Calculations on NiPd₄AlP in P4/mmm with r2SCAN yield a real part of the relative permittivity at 633 nm of -11 and an ε″(633 nm) of 24.
Calculations on K₂CoBr₆ in R-3m with r2SCAN+U+rVV10 yield a real part of the relative permittivity at 633 nm of 2.1 and an ε″(633 nm) of 0.59.
With r2SCAN, we obtain for AgAu₇In₂Sb₂ in C2/m a real part of the relative permittivity at 633 nm of -22 and an ε″(633 nm) of 15.
Calculations on NaTl-type LiCd with r2SCAN yield a real part of the relative permittivity at 633 nm of -12 and an ε″(633 nm) of 2.4.
Calculations on Zr₁₂AgAl₃ in P4/mmm with r2SCAN yield a real part of the relative permittivity at 633 nm of -3.8 and an ε″(633 nm) of 21.
Calculations on YHfCu₂Sn₂ in P-3m1 with r2SCAN yield a real part of the relative permittivity at 633 nm of 3.5 and an ε″(633 nm) of 19.
Calculations on Sc3PtGa2Al3 in P-62m with r2SCAN yield a real part of the relative permittivity at 633 nm of 7.2 and an ε″(633 nm) of 26.
With r2SCAN, we obtain for Ca3IrN3 in Cmcm a real part of the relative permittivity at 633 nm of 3.1 and an ε″(633 nm) of 3.6.
Calculations on CoPt₆Zn in P4/mmm with r2SCAN yield a real part of the relative permittivity at 633 nm of -17 and an ε″(633 nm) of 28.
Calculations on Ba₂PtAu₃Sb₄ in P-4m2 with r2SCAN+rVV10 yield a real part of the relative permittivity at 633 nm of 2.4 and an ε″(633 nm) of 15.
Calculations on BaRuIn4 in Pmma with r2SCAN yield a real part of the relative permittivity at 633 nm of 0.55 and an ε″(633 nm) of 22.
With r2SCAN, we obtain for La₆Mg₂₃C in Fm-3m a real part of the relative permittivity at 633 nm of -16 and an ε″(633 nm) of 20.
With r2SCAN, we obtain for CeTiGe in P4/nmm a real part of the relative permittivity at 633 nm of 7.6 and an ε″(633 nm) of 19.
Calculations on Mg2ZnSn in P4/mmm with r2SCAN yield a real part of the relative permittivity at 633 nm of -16 and an ε″(633 nm) of 30.
Calculations on NdPdP in P63/mmc with r2SCAN yield a real part of the relative permittivity at 633 nm of 4.8 and an ε″(633 nm) of 19.
Calculations on SrCaGaAl in Amm2 with r2SCAN yield a real part of the relative permittivity at 633 nm of -1.1 and an ε″(633 nm) of 11.
Calculations on Sr3MgZn in Cmcm with r2SCAN yield a real part of the relative permittivity at 633 nm of -7.0 and an ε″(633 nm) of 5.9.
With r2SCAN, we obtain for MgTa₂Ru₅B₂ in P4/mbm a real part of the relative permittivity at 633 nm of 18 and an ε″(633 nm) of 22.
Calculations on Y₆AlTe₅ in C2/m with r2SCAN+rVV10 yield a real part of the relative permittivity at 633 nm of 3.9 and an ε″(633 nm) of 7.7.
With r2SCAN, we obtain for ScCu₅Al₇ in Imm2 a real part of the relative permittivity at 633 nm of 0.15 and an ε″(633 nm) of 33.
Calculations on YAuSb in P3m1 with r2SCAN+rVV10 yield a real part of the relative permittivity at 633 nm of 6.9 and an ε″(633 nm) of 15.
Calculations on Ti2MnRh in P4/mmm with r2SCAN yield a real part of the relative permittivity at 633 nm of 11 and an ε″(633 nm) of 28.
With r2SCAN, we obtain for SrNbGe3 in P63/mmc a real part of the relative permittivity at 633 nm of 5.4 and an ε″(633 nm) of 21.
With r2SCAN, we obtain for Pt₂GaSi₂ in P6₃/mmc a real part of the relative permittivity at 633 nm of -1.9 and an ε″(633 nm) of 9.4.